{"formula": "HfNbSi₄C₆", "sg": "Cm", "xc": "HSE06 hybrid DFT", "mean density of states in a window of roughly ±0.4 eV centred on E_F [states/eV per atom]": 0.207}
{"formula": "In₄Ni₄BiSb₃", "sg": "P-43m", "xc": "HSE06 hybrid DFT", "mean density of states in a window of roughly ±0.4 eV centred on E_F [states/eV per atom]": 0.339, "highest Gamma-point phonon wavenumber of the calculated cell [cm^-1]": 184.4, "InNiSb–InNiBi mixing energy (F-43m endmembers as reference) [meV atom⁻¹]": 3.263}
{"formula": "ζ′-Au₅Sn", "xc": "AM05", "mean density of states in a window of roughly ±0.4 eV centred on E_F [states/eV per atom]": 0.273}
{"formula": "BeCuAgSnTe₄", "sg": "I-4", "xc": "DFT (PBEsol)", "mean density of states in a window of roughly ±0.4 eV centred on E_F [states/eV per atom]": 0.253, "arithmetic mean of the Voigt and Reuss shear moduli [GPa]": 19.60, "VRH Young's modulus [GPa]": 52.27, "highest Gamma-point phonon wavenumber of the calculated cell [cm^-1]": 463.7, "BeCu₂SnTe₄–BeAg₂SnTe₄ mixing energy (I-42m endmembers as reference) [meV atom⁻¹]": 1.245, "isotropic Poisson ratio (VRH)": 0.333}
{"formula": "Ga₃NSb₂", "sg": "Pmm2", "xc": "rev-vdW-DF2", "mean density of states in a window of roughly ±0.4 eV centred on E_F [states/eV per atom]": 0.221}
{"formula": "Ga₂Al₄N₃As₃", "sg": "Cm", "case": "[100] axis strained uniaxially by +0.8%", "xc": "DFT (PBEsol)", "mean density of states in a window of roughly ±0.4 eV centred on E_F [states/eV per atom]": 0.089, "energy difference ΔE with respect to the unstrained lattice [meV atom⁻¹]": 0.325, "uniaxial stress (tension positive) [GPa]": 0.762}
{"formula": "Y₄FeRuNi₂", "sg": "I4/mmm", "xc": "HSE06 hybrid DFT", "mean density of states in a window of roughly ±0.4 eV centred on E_F [states/eV per atom]": 0.312, "arithmetic mean of the Voigt and Reuss shear moduli [GPa]": 55.53, "VRH Young's modulus [GPa]": 139.4, "isotropic Poisson ratio (VRH)": 0.255, "longitudinal sound speed in the polycrystalline material [km/s]": 4.976, "aggregate shear-wave velocity V_S [km/s]": 2.852}
{"formula": "Y₅AlSb₆", "sg": "R3", "xc": "DFT (PBEsol)", "mean density of states in a window of roughly ±0.4 eV centred on E_F [states/eV per atom]": 0.217}
{"formula": "MgY₂Ni", "sg": "Cmmm", "xc": "AM05", "mean density of states in a window of roughly ±0.4 eV centred on E_F [states/eV per atom]": 0.809}
{"formula": "ZrNi₄Ga", "sg": "F-43m", "xc": "WC", "mean density of states in a window of roughly ±0.4 eV centred on E_F [states/eV per atom]": 0.817}
{"formula": "YMgB₄", "sg": "P6/mmm", "case": "2:2 superlattice", "xc": "HSE06 hybrid DFT", "mean density of states in a window of roughly ±0.4 eV centred on E_F [states/eV per atom]": 0.214}
{"formula": "CaSn2Ge2", "sg": "C2/m", "xc": "r2SCAN meta-GGA", "mean density of states in a window of roughly ±0.4 eV centred on E_F [states/eV per atom]": 0.265, "highest Gamma-point phonon wavenumber of the calculated cell [cm^-1]": 175.9}
{"formula": "W3Mo6MnCr2", "sg": "Imm2", "xc": "r2SCAN meta-GGA", "mean density of states in a window of roughly ±0.4 eV centred on E_F [states/eV per atom]": 0.643, "highest Gamma-point phonon wavenumber of the calculated cell [cm^-1]": 287.1, "WMo₂Cr–WMo₂Mn mixing energy (F-43m endmembers as reference) [meV atom⁻¹]": -6.195}
{"formula": "ZrNbGe₂O₈", "sg": "Immm", "case": "5 GPa", "xc": "r2SCAN meta-GGA", "mean density of states in a window of roughly ±0.4 eV centred on E_F [states/eV per atom]": 0.138}
{"formula": "SrMgCdSn₂", "sg": "F222", "xc": "r2SCAN meta-GGA", "mean density of states in a window of roughly ±0.4 eV centred on E_F [states/eV per atom]": 0.328, "highest Gamma-point phonon wavenumber of the calculated cell [cm^-1]": 222.1}
{"formula": "Fe₂Al₃", "sg": "I4/mmm", "xc": "N12", "mean density of states in a window of roughly ±0.4 eV centred on E_F [states/eV per atom]": 0.963, "max. atomic spin moment m_s [μB]": 0.010}
{"formula": "Ag₆BiSb", "sg": "Pmm2", "xc": "HSE06 hybrid DFT", "mean density of states in a window of roughly ±0.4 eV centred on E_F [states/eV per atom]": 0.201, "highest Gamma-point phonon wavenumber of the calculated cell [cm^-1]": 128.0, "Ag₃Sb–Ag₃Bi mixing energy (Pmmn endmembers as reference) [meV atom⁻¹]": 3.708}
{"formula": "Hf₂ZrTi₃Nb₃Pd₃", "sg": "Cmm2", "xc": "optPBE-vdW", "mean density of states in a window of roughly ±0.4 eV centred on E_F [states/eV per atom]": 1.007, "HfTiNbPd–ZrTiNbPd mixing energy (P4mm endmembers as reference) [meV atom⁻¹]": 0.310}
{"formula": "Ag4Cu4Bi3Sb", "sg": "P-43m", "xc": "PBEsol+D3(BJ)", "mean density of states in a window of roughly ±0.4 eV centred on E_F [states/eV per atom]": 0.367}
{"formula": "CaAuZn2Sn", "sg": "Fmm2", "xc": "rev-vdW-DF2", "mean density of states in a window of roughly ±0.4 eV centred on E_F [states/eV per atom]": 0.436}
{"formula": "SmRh₃C", "sg": "Pm-3m", "xc": "PBEsol+U", "mean density of states in a window of roughly ±0.4 eV centred on E_F [states/eV per atom]": 1.155, "spin polarisation near the Fermi level [%]": 69.25, "max. atomic spin moment m_s [μB]": 5.359}
{"formula": "WPt5", "sg": "P4/mmm", "xc": "HISS", "mean density of states in a window of roughly ±0.4 eV centred on E_F [states/eV per atom]": 0.779}
{"formula": "TiAl₃", "sg": "I4/mmm", "case": "at the lattice parameters of CrAl₃", "xc": "DFT-LDA", "mean density of states in a window of roughly ±0.4 eV centred on E_F [states/eV per atom]": 0.480}
{"formula": "Nb₄CN₃", "sg": "Fmm2", "xc": "rev-vdW-DF2", "mean density of states in a window of roughly ±0.4 eV centred on E_F [states/eV per atom]": 0.361}